| compound | case | functional | remark | initial-state O 1s binding energy relative to the average for oxygen in the defect-free film [eV] | ΔEB(O 1s, initial state) with respect to the same site in the defect-free cell [eV] |
|---|---|---|---|---|---|
| amorphous InGaZnO4 (cooled at 3 K/ps) | O atom (bonded to 1 In, 1 Ga and 1 Zn; 3.44 Å from the defect) at interstitial H (charge +1; as a hydroxyl; nearest metals Zn at 2.4 Å, Zn at 2.5 Å, In at 2.6 Å, Ga at 2.9 Å and In at 3.0 Å) | DFT-r2SCAN | not checked against measurements; a learned potential made the glass; includes a lasting rearrangement of the glass; without the cell's charged background, about 0.2 eV higher per unit of positive charge; with the core hole its sign may differ | -0.23 | 0.06 |
| amorphous indium gallium zinc oxide with an atomic ratio of In:Ga:Zn = 3:1:1 | O atom (bonded to 2 In, 1 Ga and 1 Zn; 2.49 Å from the defect) at an O vacancy holding two H (charge 0; as two H on metals; the missing O was bonded to 3 In and 1 Ga; nearest metals Ga at 1.8 Å, In at 2.3 Å, In at 2.7 Å, In at 2.7 Å and In at 3.4 Å) | DFT-r2SCAN | not checked against measurements; a learned potential made the glass; with the core hole its sign may differ | 0.21 | 0.03 |
| indium gallium oxide (amorphous, 1 In per 1 Ga) | O atom (bonded to 3 In; to 3 In and 1 Ga without the defect; 1.62 Å from the defect) at interstitial H (charge -1; as a hydroxyl; nearest metals Ga at 2.5 Å, In at 2.6 Å, In at 2.8 Å, In at 2.9 Å and In at 3.0 Å) | DFT-r2SCAN | not checked against measurements; a learned potential made the glass; metals trap two of the electrons, and in HSE06 such forms are almost never as stable as charge +1; includes a lasting rearrangement of the glass; without the cell's charged background, about 0.2 eV higher per unit of positive charge; with the core hole its sign may differ | -0.40 | -1.20 |
| amorphous indium gallium zinc oxide with an atomic ratio of In:Ga:Zn = 2:1:2 | O atom (bonded to 1 In, 1 Ga and 1 Zn; 3.52 Å from the defect) at an O vacancy holding two H (charge +2; as one H on metal and a hydroxyl; the missing O was bonded to 2 In and 2 Zn; nearest metals In at 2.2 Å, In at 2.6 Å, Zn at 2.7 Å, Zn at 3.0 Å and In at 3.8 Å) | DFT-r2SCAN | not checked against measurements; a learned potential made the glass; the structure isn't a minimum in HSE06; without the cell's charged background, about 0.2 eV higher per unit of positive charge; with the core hole its sign may differ | -0.02 | 0.17 |
| indium gallium oxide (amorphous, 3 In per 1 Ga) | O atom (bonded to 3 In; 3.07 Å from the defect) at an O vacancy holding one H (charge -1; as H on metal; the missing O was bonded to 2 In and 1 Ga; nearest metals In at 2.0 Å, In at 2.0 Å, In at 3.4 Å, In at 3.4 Å and In at 3.5 Å) | DFT-r2SCAN | not checked against measurements; a learned potential made the glass; metals trap two of the electrons, and in HSE06 such forms are almost never as stable as charge +1; without the cell's charged background, about 0.2 eV higher per unit of positive charge; with the core hole its sign may differ | -0.37 | -0.01 |
| amorphous indium gallium zinc oxide with an atomic ratio of In:Ga:Zn = 2:2:1 | O atom (bonded to 3 In and 1 Zn; 2.70 Å from the defect) at interstitial H (charge -1; as a hydroxyl; nearest metals In at 2.5 Å, In at 2.7 Å, Ga at 2.8 Å, In at 2.8 Å and In at 2.9 Å) | DFT-r2SCAN | not checked against measurements; a learned potential made the glass; metals trap two of the electrons, and in HSE06 such forms are almost never as stable as charge +1; without the cell's charged background, about 0.2 eV higher per unit of positive charge; with the core hole its sign may differ | -0.03 | -0.49 |
| In2O3 in the amorphous phase | O atom (bonded to 4 In; 3.66 Å from the defect) at an O vacancy holding one H (charge +1; as H on metal; the missing O was bonded to 3 In; nearest metals In at 2.3 Å, In at 2.7 Å, In at 2.8 Å, In at 2.8 Å and In at 3.6 Å) | DFT-r2SCAN | not checked against measurements; a learned potential made the glass; without the cell's charged background, about 0.2 eV higher per unit of positive charge; with the core hole its sign may differ | 0.16 | 0.16 |
| Ga2O3 in the amorphous phase | O atom (bonded to 3 Ga; 2.51 Å from the defect) at an O vacancy holding two H (charge 0; as two H on metals; the missing O was bonded to 3 Ga; nearest metals Ga at 1.6 Å, Ga at 1.8 Å, Ga at 2.7 Å, Ga at 2.8 Å and Ga at 3.4 Å) | DFT-r2SCAN | not checked against measurements; a learned potential made the glass; with the core hole its sign may differ | 0.43 | 0.09 |
| amorphous indium gallium zinc oxide with an atomic ratio of In:Ga:Zn = 4:1:1 | O atom (bonded to 3 In; 2.89 Å from the defect) at an O vacancy (charge +2; the missing O was bonded to 4 In; nearest metals In at 2.3 Å, In at 2.3 Å, In at 2.5 Å, In at 2.6 Å and Ga at 3.7 Å) | DFT-r2SCAN | not checked against measurements; a learned potential made the glass; without the cell's charged background, about 0.2 eV higher per unit of positive charge; with the core hole its sign may differ | -0.18 | 0.44 |
| amorphous Ga-Zn oxide (Ga:Zn = 2:1) | O atom (bonded to 4 Ga; to 2 Ga without the defect; 3.82 Å from the defect) at interstitial H (charge -1; as H on metal; nearest metals Ga at 1.6 Å, Ga at 1.9 Å, Ga at 2.6 Å, Zn at 2.7 Å and Zn at 3.2 Å) | DFT-r2SCAN | not checked against measurements; a learned potential made the glass; usually not the lowest form at this charge; without the cell's charged background, about 0.2 eV higher per unit of positive charge; with the core hole its sign may differ | -0.12 | -0.28 |
| amorphous indium gallium zinc oxide with an atomic ratio of In:Ga:Zn = 1:1:2 | O atom (neighbours Zn at 1.95 Å (which has 4 O), Zn at 2.02 Å (4 O), In at 2.10 Å (6 O), In at 2.19 Å (4 O); 3.03 Å from the defect) at interstitial H (charge -1; as H on metal; nearest metals Zn at 1.7 Å, In at 1.9 Å, Zn at 2.7 Å, Ga at 2.9 Å and Zn at 3.4 Å) | DFT-r2SCAN | not checked against measurements; a learned potential made the glass; usually not the lowest form at this charge; includes a lasting rearrangement of the glass; without the cell's charged background, about 0.2 eV higher per unit of positive charge; with the core hole its sign may differ | -0.21 | 0.45 |
| amorphous Ga-Zn oxide (Ga:Zn = 5:1) | O atom (bonded to 2 Ga and 1 Zn; to 3 Ga and 1 Zn without the defect; 3.19 Å from the defect) at an O vacancy (charge 0; the missing O was bonded to 2 Ga and 2 Zn; nearest metals Zn at 1.6 Å, Ga at 1.6 Å, Zn at 2.2 Å, Ga at 2.3 Å and Ga at 3.2 Å) | DFT-r2SCAN | not checked against measurements; a learned potential made the glass; with the core hole its sign may differ | -0.36 | -0.45 |
| amorphous indium gallium zinc oxide with an atomic ratio of In:Ga:Zn = 4:2:3 | O atom (bonded to 2 In and 1 Ga; 3.19 Å from the defect) at an O vacancy holding two H (charge 0; as two H on metals; the missing O was bonded to 2 In and 2 Ga; nearest metals Ga at 1.7 Å, Ga at 2.2 Å, In at 2.4 Å, In at 2.4 Å and Zn at 3.6 Å) | DFT-r2SCAN | not checked against measurements; a learned potential made the glass; with the core hole its sign may differ | -0.24 | 0.20 |
| gallium zinc oxide (amorphous, 1 Ga per 1 Zn) | O atom (bonded to 2 Ga and 1 Zn; 3.25 Å from the defect) at interstitial H (charge +1; as a hydroxyl; nearest metals Ga at 2.4 Å, Ga at 2.5 Å, Ga at 2.5 Å, Zn at 2.6 Å and Zn at 2.7 Å) | DFT-r2SCAN | not checked against measurements; a learned potential made the glass; without the cell's charged background, about 0.2 eV higher per unit of positive charge; with the core hole its sign may differ | 0.40 | 0.17 |
| amorphous indium gallium zinc oxide with an atomic ratio of In:Ga:Zn = 1:4:1 | O atom (bonded to 2 Ga and 1 Zn; 2.96 Å from the defect) at an O vacancy holding two H (charge +2; as one H on metal and a hydroxyl; the missing O was bonded to 1 In and 2 Ga; nearest metals Ga at 1.6 Å, Ga at 2.0 Å, In at 2.6 Å, Ga at 3.2 Å and Ga at 3.3 Å) | DFT-r2SCAN | not checked against measurements; a learned potential made the glass; without the cell's charged background, about 0.2 eV higher per unit of positive charge; with the core hole its sign may differ | 0.10 | -0.14 |
| amorphous indium gallium zinc oxide with an atomic ratio of In:Ga:Zn = 1:3:2 | O atom (bonded to 1 In, 1 Ga and 2 Zn; to 1 In, 1 Ga and 1 Zn without the defect; 3.08 Å from the defect) at an O vacancy (charge 0; the missing O was bonded to 1 In and 2 Ga; nearest metals Ga at 1.5 Å, Ga at 1.6 Å, In at 2.7 Å, Zn at 3.3 Å and In at 3.5 Å) | DFT-r2SCAN | not checked against measurements; a learned potential made the glass; with the core hole its sign may differ | -0.24 | -0.12 |
| indium gallium oxide (amorphous, 2 In per 1 Ga) | O atom (bonded to 4 In; 2.40 Å from the defect) at interstitial H (charge +1; as a hydroxyl; nearest metals In at 2.5 Å, In at 2.6 Å, Ga at 2.6 Å, In at 2.6 Å and In at 2.7 Å) | DFT-r2SCAN | not checked against measurements; a learned potential made the glass; without the cell's charged background, about 0.2 eV higher per unit of positive charge; with the core hole its sign may differ | -0.30 | 0.28 |
| amorphous indium gallium zinc oxide with an atomic ratio of In:Ga:Zn = 1:2:1 | O atom (bonded to 2 Ga and 1 Zn; 3.24 Å from the defect) at interstitial H (charge -1; as a hydroxyl; nearest metals Ga at 2.4 Å, In at 2.5 Å, Ga at 3.0 Å, In at 3.3 Å and Ga at 3.3 Å) | DFT-r2SCAN | not checked against measurements; a learned potential made the glass; metals trap two of the electrons, and in HSE06 such forms are almost never as stable as charge +1; includes a lasting rearrangement of the glass; without the cell's charged background, about 0.2 eV higher per unit of positive charge; with the core hole its sign may differ | 0.39 | 0.03 |
| amorphous In-Ga-Zn oxide (In:Ga:Zn = 2:1:1) | O atom (bonded to 4 In; 3.54 Å from the defect) at an O vacancy holding one H (charge -1; as H on metal; the missing O was bonded to 1 In and 2 Ga; nearest metals Ga at 1.8 Å, In at 2.1 Å, Ga at 2.7 Å, In at 3.2 Å and Zn at 3.3 Å) | DFT-r2SCAN | not checked against measurements; a learned potential made the glass; it may ionize in a larger cell; metals trap two of the electrons, and in HSE06 such forms are almost never as stable as charge +1; includes a lasting rearrangement of the glass; without the cell's charged background, about 0.2 eV higher per unit of positive charge; with the core hole its sign may differ | 0.10 | 0.02 |
| indium zinc oxide (amorphous, 1 In per 3 Zn) | O atom (bonded to 2 In and 2 Zn; 3.35 Å from the defect) at interstitial H (charge -1; as a hydroxyl; nearest metals Zn at 2.4 Å, In at 2.5 Å, Zn at 2.6 Å, In at 2.6 Å and Zn at 2.8 Å) | DFT-r2SCAN | not checked against measurements; a learned potential made the glass; metals trap two of the electrons, and in HSE06 such forms are almost never as stable as charge +1; includes a lasting rearrangement of the glass; without the cell's charged background, about 0.2 eV higher per unit of positive charge; with the core hole its sign may differ | 0.04 | 0.04 |
| amorphous indium gallium zinc oxide with an atomic ratio of In:Ga:Zn = 1:1:4 | O atom (bonded to 2 Ga and 1 Zn; 2.51 Å from the defect) at an O vacancy (charge +2; the missing O was bonded to 1 Ga and 3 Zn; nearest metals Zn at 1.8 Å, Zn at 2.3 Å, Zn at 2.3 Å, Ga at 2.3 Å and Ga at 3.2 Å) | DFT-r2SCAN | not checked against measurements; a learned potential made the glass; includes a lasting rearrangement of the glass; without the cell's charged background, about 0.2 eV higher per unit of positive charge; with the core hole its sign may differ | 0.10 | -0.18 |
| amorphous In-Zn oxide (In:Zn = 1:2) | O atom (bonded to 1 In and 3 Zn; to 1 In and 2 Zn without the defect; 3.61 Å from the defect) at an O vacancy holding two H (charge 0; as two H on metals; the missing O was bonded to 4 In; nearest metals In at 2.3 Å, In at 2.6 Å, In at 2.6 Å, In at 2.8 Å and Zn at 3.0 Å) | DFT-r2SCAN | not checked against measurements; a learned potential made the glass; with the core hole its sign may differ | 0.50 | 0.44 |
| amorphous Ga-Zn oxide (Ga:Zn = 1:5) | O atom (bonded to 1 Ga and 2 Zn; 3.29 Å from the defect) at an O vacancy holding two H (charge +2; as one H on metal and a hydroxyl; the missing O was bonded to 4 Zn; nearest metals Zn at 2.1 Å, Zn at 2.2 Å, Zn at 2.3 Å, Zn at 2.8 Å and Zn at 3.7 Å) | DFT-r2SCAN | not checked against measurements; a learned potential made the glass; without the cell's charged background, about 0.2 eV higher per unit of positive charge; with the core hole its sign may differ | 0.12 | 0.47 |